Computed values

MACE-MPA-0 (machine-learned potential) run on orthorhombic BaZnTe2O7 in Ama2 (remark: without LO-TO splitting) finished: highest optical phonon frequency at Γ = 736 cm⁻¹
PBEsol run on monoclinic ordered Mg0.25Hg0.75S in C2/m (remark: without LO-TO splitting) finished: highest optical phonon frequency at Γ = 315 cm⁻¹
PBEsol run on hexagonal La2GaAl2Ge in P-6m2 (remark: without LO-TO splitting) finished: highest optical phonon frequency at Γ = 348 cm⁻¹
MACE-MPA-0 (machine-learned potential) run on tetragonal Ti4AuAg in P4/mmm (remark: without LO-TO splitting) finished: highest optical phonon frequency at Γ = 285 cm⁻¹
r2SCAN run on orthorhombic TaVSn in Imma, cell parameters taken from TaVGa (remark: without LO-TO splitting) finished: highest optical phonon frequency at Γ = 495 cm⁻¹
SOGGA run on Ba3CdO4 in Cmmm (remark: without LO-TO splitting) finished: highest optical phonon frequency at Γ = 441 cm⁻¹
PET-OMAD-S (machine-learned potential) run on tetragonal MgHgSn2P4 in I-4 (remark: without LO-TO splitting) finished: highest optical phonon frequency at Γ = 366 cm⁻¹
r2SCAN run on monoclinic ordered Hf0.5Zr0.5O2 in Pc, +1% isotropic strain within the (001) plane (remark: without LO-TO splitting) finished: highest optical phonon frequency at Γ = 721 cm⁻¹
SevenNet-l3i5+D3(BJ) (machine-learned potential) run on rhombohedral PtN2O2 in R-3m, P = 2 GPa (remark: without LO-TO splitting) finished: highest optical phonon frequency at Γ = 2447 cm⁻¹
r2SCAN run on Mg2Cd3Se5 in I-4m2, -0.5% biaxial strain in the (001) plane (remark: without LO-TO splitting) finished: highest optical phonon frequency at Γ = 320 cm⁻¹
PBEsol run on D019 titanium trialuminide (remark: without LO-TO splitting) finished: highest optical phonon frequency at Γ = 359 cm⁻¹
r2SCAN run on ZnH4O2Br2 in C2/m (remark: without LO-TO splitting) finished: highest optical phonon frequency at Γ = 3624 cm⁻¹